DFT results

r2SCAN meta-GGA predicts that a random alloy of GaP0.375As0.625 [P63mc] has a ΔE_f of -0.5 eV atom⁻¹.
r2SCAN meta-GGA gives a configurationally random alloy of Ge0.262Sn0.738O2 [P4_2/mnm, tetragonal] a ΔE_f of -1.8 eV atom⁻¹.
r2SCAN+rVV10 predicts that Ba6RhN [C2/m, monoclinic] has a ΔE_f of -0.3 eV atom⁻¹.
r2SCAN+rVV10 gives lutetium tribromide [R-3, rhombohedral] a ΔE_f of -2.1 eV atom⁻¹.